Calculated properties

| crystal | symmetry | functional | lowest optical phonon at the zone centre (negative if imaginary) [cm⁻¹] |
|---|---|---|---|
| InGa2B3As6 | P3m1 | PET-OMat-S (machine-learned potential) | 31.14 |